* wurtzite GaN [P63mc], F on N's site next to a vacancy of Ga, charge +1, spin 1, about Cs symmetry, nucleus: Ga with 4 N at 1.87 to 1.98 Å, 4.68 Å from the atom with the most spin: DD-PBE0 on HSE06 geometries (remark: the ground state is unsure) quadrupole coupling eQVzz/h of ⁶⁹Ga -24.4 MHz, net spin on the atom (in its Voronoi cell) 0.001 electrons